DFT results

According to HSE06 ΔSCF, a Si atom (bonded to 2 O at 1.63 to 1.64 Å and 2 Si at 2.28 to 2.33 Å; 1.8 Å from the defect's centre; 0.8 Å into the Si from the interface) at a regular Si-Si bond with added H (charge +1; 1.1 Å into the Si from the interface) in a stack of SiO2 on Si(001) (model 3) (remark: atoms' shifts narrowly missed their lab check; one small model of the interface; the named bond stays whole, and another breaks; the frozen core made Si's shifts 12% too large in test molecules) has a Si 2p chemical shift relative to the same atom in the absence of the defect of 0.49 eV. According to PBEsol ΔSCF on r2SCAN geometries, carbon at a substitutional site in diamond cubic Si (Fd-3m, no. 227) (charge 0, atom: Si with 1 C at 2.02 Å and 3 Si at 2.40 Å, 2.0 Å from the defect) (remark: such values missed their lab check; one k-point can split like atoms by about 0.3 eV; the frozen core may make Si's shifts 10 to 20% too large; r2SCAN's shift here is over 100% off that measured for like bonds) has a Si 2p core-level binding energy shift from the defect-free crystal of 0.60 eV. At the r2SCAN ΔSCF on HSE06 geometries level, a Si atom (bonded to 2 O at 1.59 to 1.62 Å and 2 N at 1.77 Å; 1.6 Å into the amorphous SiO2 from the interface at the Si face (0001) of 4H-SiC) in a stack of N-incorporated SiO2 on the polar surfaces of 4H-SiC (remark: atoms' shifts narrowly missed their lab check; one small model of the interface; the frozen core made Si's shifts 12% too large in test molecules; includes this model's interface dipole) shows a Si 2p chemical shift from the average binding energy in the bulk-like region of the 4H-SiC of 1.82 eV.